DFT results

With optB88-vdW//rev-vdW-DF2, we obtain for the reaction dmap* + NH3* → Hdmap* + NH2* on Cu(111) (Hdmap: 1-dimethylamino-2-propanol, dmap: 1-dimethylamino-2-propoxide) (remark: not checked against measurements) a reaction energy (each species adsorbed separately) of 0.84 eV.
With PBE0-D3(BJ)/SMD//B3LYP-D4, we obtain for the aqueous cleavage of the Si-O bond of Si(CH3)2(OH)-OSi(OH)3 (a cluster model of a low-k organosilicate) by acid hydrolysis with H3O⁺ (3 further explicit waters, etchant at 1 mol/L, associative path) (remark: this method missed its lab check; the change with temperature is unreliable; probably too high, as the hydronium must stay beside the bond) a log10 of the Eyring rate per bond in s⁻¹ (80 °C, 1 mol/L of etchant) of -3.9 and a log10 of the Eyring rate per bond in s⁻¹ (160 °C, 1 mol/L of etchant) of -2.7.
With ωB97X-D3(BJ), we obtain for the transition state of the gas-phase abstraction Al(CH3CH(CH3)O)(CH3)2 + OH → Al(CH3CH(CH3)O)(CH2)(CH3) + H2O (doublet path) a magnitude of the imaginary frequency of 1195 cm-1, a Al-O distance (additional bond between the two reactants) of 1.87 Å, a Al-O Mayer bond order (additional bond between the two reactants) of 0.70, a total Hirshfeld charge on the first reactant's atoms of 0.09 e and a net spin population on the first reactant's atoms of 0.94.
With r2SCAN, we obtain for an In atom (neighbours O at 2.08, 2.10, 2.13 and 2.20 Å; nearest metal Ga at 3.16 Å; 2.15 Å from the defect) at an O vacancy (charge +1; the missing O was bonded to 1 In and 2 Ga; nearest metals Ga at 1.7 Å, In at 2.1 Å, Ga at 2.5 Å, In at 3.1 Å and Ga at 3.6 Å) in indium gallium oxide (amorphous, 1 In per 2 Ga) (remark: not checked against measurements; a learned potential made the glass; this method's Ga and In couplings were 30 to 70% too small in two measured radicals; the isotropic part lacks core polarization; this form is never the stable one in HSE06) an isotropic ¹¹⁵In hyperfine coupling of 1382 MHz, a principal ¹¹⁵In hyperfine value (smallest in size) of 1330 MHz, a principal ¹¹⁵In hyperfine value (middle in size) of 1331 MHz and a principal ¹¹⁵In hyperfine value (largest in size) of 1485 MHz.
With ωB97M-V//ωB97X-D3(BJ), we obtain for gaseous RuF(NH2) (name: amidofluororuthenium) (remark: not checked against measurements) an adiabatic ionization energy of 8.71 eV, a vertical electron affinity of 1.51 eV, an adiabatic electron affinity of 1.61 eV and an anion vertical detachment energy of 1.73 eV.
With r2SCAN, we obtain for an O atom (bonded to 1 In and 2 Ga; 3.03 Å from the defect) at an O vacancy holding one H (charge +1; as H on metal; the missing O was bonded to 1 In and 2 Ga; nearest metals Ga at 1.8 Å, In at 1.9 Å, Ga at 2.2 Å, Ga at 3.6 Å and Ga at 3.7 Å) in non-crystalline In–Ga–Zn oxide with [In]:[Ga]:[Zn] = 1:2:1 (remark: such values missed their lab check; a learned potential made the glass; includes a lasting rearrangement of the glass) a quadrupole coupling C_Q of ¹⁷O of 5.00 MHz and a field-gradient asymmetry η of 0.28.
Calculations on interstitial O in amorphous InGaZnO4 of low density (5.53 g/cm³) (at a site where it rests at charge 0 as a peroxide ion, with O bonded to In at 2.29 Å, In at 2.29 Å, and O bonded to In at 2.12 Å, In at 2.22 Å, In at 2.31 Å) with DD-PBE0 (remark: a learned potential made the glass; not checked against measurements, and a related check on crystals missed; a single hole may be bound too weakly; one site in one model) yield an effective correlation energy U of -0.36 eV.
Calculations on the reaction CH3NH2* → CH2NH2* + H* on Hf/N-terminated HfN(100) with rev-vdW-DF2 (remark: not checked against measurements; the program warned about an electronic state) yield a reaction energy (each species adsorbed separately) of -0.07 eV.
Calculations on the reaction SiMe3(NHSiMe3) → hmds* + H* (by N-H scission, opening one of the surface's Si-N bonds; SiMe3(NHSiMe3) = hexamethyldisilazane) on a-Si₃N₄ with an areal density of 4.3 per nm² for NH₂ and 4.3 per nm² for NH (1.16 nm² cell) with ωB97M-V//r²SCAN+rVV10 (remark: r2SCAN+rVV10 missed its lab check on barriers; its edge-sharing tetrahedra may be unusually reactive; one patch of a glass that a learned potential made; the saddle covers only part of the step; the slab has a lower form) yield an activation barrier (from the adsorbed state) of 2.00 eV and a transition-state energy (relative to the separated reactants) of 1.10 eV.
Calculations on the wet-etch reaction in which liquid water breaks the Si-Si bond of silicon modeled as a SiF₃-Si(SiH₃)₃ cluster (3 further explicit waters, in pure water, associative path) with r²SCAN-D4/SMD//B3LYP-D4 (remark: this method missed its lab check) yield a Gibbs energy of the product complex relative to the separated reactants (25 °C) of -81.8 kJ/mol.
With scalar-relativistic r²SCAN, we obtain for a neutral F atom interacting with a neutral Sb atom in vacuum (lowest electronic state found, relative to the separate atoms) (remark: not checked against measurements) an interaction energy (0.5 Å apart) of 915.0 eV, an interaction energy (0.6 Å apart) of 513.7 eV, an interaction energy (0.7 Å apart) of 305.9 eV, an interaction energy (0.8 Å apart) of 191.7 eV, an interaction energy (0.9 Å apart) of 122.6 eV and an interaction energy (1 Å apart) of 74.57 eV.
With r²SCAN+rVV10, we obtain for a shorted capacitor of wurtzite GaN (0001) between W(110) electrodes (8 cation planes thick, bcc W strained to fit the film, single domain) (remark: not checked against measurements) a lower principal strain of the electrode to fit the film (positive if tensile) of 0.9 % and a higher principal strain of the electrode to fit the film (positive if tensile) of 3.0 %.
With r²SCAN+rVV10, we obtain for the band of the symmetric C-H stretch of CH2 bonded to C and N (the higher in wavenumber of 2 such; one mode per cell) at the reacting site after the step O-H* + Hf(NEtMe)4 → O-Hf(NEtMe)3* + HNEtMe on Si(100)-2×1 saturated with one OH and one H per dimer (OH groups aligned on one side of the row) (1.2 nm² cell) (remark: the product may have lower forms) a harmonic wavenumber of 2959 cm-1, an anharmonic wavenumber (Morse estimate) of 2825 cm-1 and a harmonic wavenumber with D in place of H of 2152 cm-1.
Calculations on Ni(CH₂CHCH₂) on Si-terminated NiSi₂(111) with RPBE//rev-vdW-DF2 (remark: the same calculation in rev-vdW-DF2 missed its lab check) yield a formation energy (against Ni(s), CH4(g) and H2(g)) of 2.46 eV.
Calculations on oxygen vacancy in amorphous indium–gallium–zinc oxide (In:Ga:Zn atomic ratio 1:3:6) (154-atom sample no. 3) with DD-PBE0 + transition-state theory with r²SCAN prefactors (remark: a learned potential made the glass; not checked against measurements; the highest saddle's energy is only estimated) yield an activation energy of the defect's diffusivity (charge +2, 100 to 400 °C) of 1.53 eV and a log10 of the diffusivity's Arrhenius prefactor in cm²/s (charge +2, 100 to 400 °C) of -1.2.
Calculations on the SiF⁺ + CF₃ + 2e⁻ channel in electron ionization of gas-phase Si(CF₃)F with B2GP-PLYP-D3(BJ)//ωB97X-D3(BJ) (remark: not checked against measurements) yield a thermochemical threshold energy at 0 K of 10.25 eV.
Calculations on interstitial S inside the layer in free-standing monolayer 2H-MoS2 with rev-vdW-DF2 (remark: the same atoms are lower as another defect; not checked against measurements) yield a binding energy of the free neutral atom to the sheet (positive if bound) of -2.88 eV.
Calculations on the reaction BuSH → C4H9S* + H* (by C-H scission; BuSH = butanethiol) on clean Ir(111) surface (1.02 nm² cell) with r²SCAN+rVV10 (remark: not checked against measurements) yield a reaction energy (from the separated reactants to the adsorbed products, with the surface annealed) of -2.02 eV.
With r²SCAN+rVV10, we obtain for substitutional Y on the N site (Y_N) in freestanding monolayer h-BN a most stable charge with Fermi level in mid gap of 0.00 e.
With HISS, we obtain for N_O with added H near the a-Al₂O₃/a-InGaZn₄O₇ interface (6.4 Å into the amorphous InGaZn4O7 from interface 1) (remark: one site in one model; includes a wider rearrangement of the stack; its depth differs with its charge; the same calculation in HSE06 missed its lab check) a transition level above valence band of amorphous InGaZn4O7 (+4/+3) of 1.26 eV and a transition level above valence band of amorphous InGaZn4O7 (+3/0) of 1.81 eV.
With detailed balance with unit sticking on rev-vdW-DF2, we obtain for SiHF3 adsorbed on Mo(110) (remark: this method missed its lab check on binding energies; some starts fell apart, so it may be short-lived) a log10 of the desorption rate constant in s⁻¹ (200 °C) of 13.3, a log10 of the desorption rate constant in s⁻¹ (300 °C) of 13.5 and a log10 of the desorption rate constant in s⁻¹ (400 °C) of 13.6.
Calculations on the gas-phase reaction GeF₃I⁻ → GeF₂I + F⁻ with ωB97M-V//ωB97X-D3(BJ) (remark: not checked against measurements) yield a dissociation energy at 0 K of 3.82 eV.
Calculations on a neutral Cd atom interacting with a neutral Sb atom in vacuum (lowest electronic state found, relative to the separate atoms) with scalar-relativistic MP2 (remark: not checked against measurements) yield an interaction energy (1.5 Å apart) of 31.95 eV, an interaction energy (1.6 Å apart) of 20.96 eV, an interaction energy (1.8 Å apart) of 9.022 eV, an interaction energy (2 Å apart) of 3.836 eV, an interaction energy (2.2 Å apart) of 1.704 eV and an interaction energy (2.4 Å apart) of 0.837 eV.
Calculations on oxygen vacancy (V_O) in amorphous gallium zinc oxide with Ga:Zn = 1:5 (mean over 10 sites with 4 Zn around the O site) with HSE06 (remark: a learned potential made the glass; not checked against measurements) yield a lowest single-hop barrier (charge +2, the vacancy moves) of 0.82 eV.